According to transition-state theory on optB88-vdW//r2SCAN+rVV10, the reaction Hacac → acac* + H* (by O-H scission; Hacac = acetylacetone (enol)) on bare C54 TiSi2(001) surface (1.57 nm² supercell, gas pressure 10 Pa) (remark: r2SCAN+rVV10 missed its lab check on sticking probabilities; its electronic state is in doubt; other bonds change too; the slab has a lower form) has an Arrhenius E_a of the reaction from the adsorbed state at 250 °C of 0.75 eV, a decadic logarithm of the rate coefficient in s⁻¹ for reaction out of the adsorbed state at 250 °C of 4.8, a log10 of the rate constant of the reverse reaction in s⁻¹ at 250 °C of -0.4 and a log10 γ (γ = reaction probability per collision) at 250 °C of 0.0.
At the CCSD(T)//ωB97X-D3(BJ) level, the gas-phase ion-pair formation e⁻ + Te(CF3) → Te⁻ + CF3⁺ + e⁻ (remark: not checked against measurements) shows a reaction threshold energy from thermochemistry at 0 K of 9.27 eV.
According to rev-vdW-DF2, CH3CH(CH2)NCHCNC* on the Ni-terminated δ-Ni2Si(100) surface (axes b < a < c) has a sum of net atomic Bader charges over the adsorbate of -1.25 e, a work function shift on adsorption at 1 adsorbate per 1.05 nm² of -0.58 eV and an ω_max of the adsorbate (harmonic) of 3022 cm-1.
According to r2SCAN+rVV10, one Cl2 molecule on free-standing nanoporous monolayer h-BN (one six-atom ring removed, 6 rim atoms each terminated by one H) (dissociated) (remark: bonds of the sheet break open; the molecule pulls one of the sheet's atoms from its place; HCl comes free of the sheet; one such state, which may not be the lowest) has a Bader charge of the molecule's atoms together of -1.11 e, a smallest separation between chlorine in the molecule and boron in the sheet of 1.80 Å, a smallest separation between chlorine in the molecule and hydrogen in the sheet of 1.30 Å and a net magnetic moment of 0.00 μB.
According to PBE0-D3(BJ) on r2SCAN+rVV10 geometries, one Kr atom in amorphous silicon oxycarbide with 9% C and no H (modelled as Si42C10O64) (at one cell's bottleneck, in a ring of 6 Si, 1 C and 5 O atoms, centred 1.8 Å from the nearest atom of the undisturbed glass, closest contact Kr to O 2.51 Å) (remark: not checked against measurements; the glass is a bond-switching model) has a bottleneck energy of the easiest permeation path through the glass, relative to the permeant in vacuum of 4.07 eV and a diffusion energy barrier ΔE_diff (top of the easiest pathway through the glass, with the lowest-energy site as zero) of 4.43 eV.
At the DFT-r2SCAN level, an In atom (bonded to 5 O; 2.73 Å from the defect) at interstitial H (charge +1; as a hydroxyl; nearest metals Zn at 2.6 Å, In at 2.7 Å, In at 2.7 Å, In at 2.9 Å and Zn at 2.9 Å) in amorphous In-Ga-Zn oxide (In:Ga:Zn = 5:1:6) (remark: not checked against measurements; a learned potential made the glass; without the cell's charged background, about 0.2 eV higher per unit of positive charge; with the core hole its sign may differ) shows an In 1s binding energy shift in the initial-state approximation, relative to the In mean in the pristine film of 0.09 eV and an initial-state In 1s core-level shift (CLS) from the same atom's binding energy in the pristine structure of 0.27 eV.
According to harmonic transition-state theory on r2SCAN+rVV10//rev-vdW-DF2, the surface reaction ScBr* → Sc* + Br* on the Al/Sc-terminated Al3Sc(111) surface (remark: the same calculation in rev-vdW-DF2 missed its lab check on barriers) has a log10 of the forward rate constant in s⁻¹ at 200 °C of 0.3, a log10 of the forward rate constant in s⁻¹ at 300 °C of 2.4, a log10 of the forward rate constant in s⁻¹ at 400 °C of 3.9 and a common logarithm of the rate constant of the back reaction in s⁻¹ per site, at 300 °C and unit coverages of 11.3.
According to r2SCAN-D4/SMD//B3LYP-D4 with no outer waters, the aqueous conversion of [Sc(NH2OH)(H2O)6]³⁺ (capped octahedral, singlet, ligand bound by 1 O on N, protonated at amine N) to [Sc(NH2OH)(H2O)5]³⁺ (octahedral, singlet, ligand bound by 1 O on N, protonated at amine N) (balanced by liquid water; ligand, in any protonation state: hydroxylamine) (remark: not checked against measurements) has a standard Gibbs energy change (ΔG°, 25 °C) of 4.8 kJ/mol.
At the PBEsol ΔSCF on r2SCAN+rVV10 geometries level, an N atom (bonded to 3 C, and to Ru of the surface) of intact adsorbed NMe3 on Ru(0001), with a quarter layer of O in hcp hollows (2×2) (coverage 0.99 per nm²) (remark: not checked against measurements) shows a core-level N 1s binding-energy shift (relative to N bonded to 3 C in gaseous NMe3, after adding the adsorbate-free surface's work function) of 0.27 eV.
At the DFT-r2SCAN level, m-Hf0.5Zr0.5O2 (space group P21/c) with uncompensated oxygen vacancies at 3.12% of oxygen sites (zero pressure, one Hf16Zr16O62 SQS) (remark: not checked against measurements) shows an average clamped static dielectric constant of 19.1, a one third of the trace of the optical dielectric tensor of 5.11, a lowest eigenvalue of the clamped static dielectric tensor of 15.7, an intermediate principal value of the clamped static dielectric tensor of 19.7 and a highest principal static k value at fixed strain of 21.8.
According to scalar-relativistic CCSD(T), a free pair of neutral manganese and iron atoms (energies in the center-of-mass system, classical scattering by the repulsive branch of the lowest state identified) (remark: not checked against measurements; less sure, as one determinant describes the pair poorly) has a σ_MT(E = 100 eV) of 2.86 Å², a σ_MT(E = 300 eV) of 1.82 Å², a σ_MT(E = 1000 eV) of 1.00 Å² and a σ_MT(E = 3000 eV) of 0.531 Å².
According to LAK on r2SCAN geometries, an In atom (neighbours O at 2.01, 2.07, 2.12, 2.18 and 2.44 Å; nearest metal Zn at 3.00 Å; 4.78 Å from the defect) at an O vacancy (charge +1; the missing O was bonded to 2 In and 1 Zn; nearest metals In at 1.9 Å, In at 2.2 Å, Zn at 2.5 Å, Ga at 3.4 Å and Ga at 3.6 Å) in a-InGaZnO4 (remark: a learned potential made the glass; this form is never the stable one in HSE06) has a l = 0 component of the spin population in the atom's PAW augmentation sphere of 0.001 electrons, an atomic p spin population (PAW sphere) of 0.000 electrons and a d-projected spin population within the atomic PAW sphere of 0.000 electrons.
At the ωB97X-D3(BJ) level, gaseous NiI2 (name: nickel diiodide) shows a net atomic charge of nickel in the Hirshfeld scheme of 0.27 e, a charge on each iodine atom by Hirshfeld partitioning of -0.13 e, an unpaired spin population on nickel from Hirshfeld analysis of 1.59 and a Hirshfeld spin density on each iodine atom of 0.21.
At the rev-vdW-DF2 level, the reaction AlCpCl2* → AlCpCl* + Cl* on Al/Ir-terminated IrAl(110) (remark: the saddle has no imaginary mode on a rigid slab) shows a breaking Al-Cl bond distance at the TS of 2.93 Å, a transition-state net Bader charge of the adsorbate of -0.31 e and a ΔZPE‡ (forward) of -0.01 eV.
According to PBE0-D3(BJ), the gas-phase reaction SbH2(OEt) → SbH2 + OEt (remark: not checked against measurements) has a ΔH_diss(298 K) of the bond of 252.9 kJ/mol and an entropy change of the reaction at 298 K and 1 bar of 176 J/(mol K).
According to RPBE//r2SCAN+rVV10, the reaction CuCl2(N2H4)* → CuCl2(N2H4)(g) at the added Cu atom (originally bonded to 3 Cu) on Cu(111) with a single adatom (surface unit cell of 1.37 nm²) (remark: not checked against measurements) has a desorption energy of the etching product of 1.15 eV.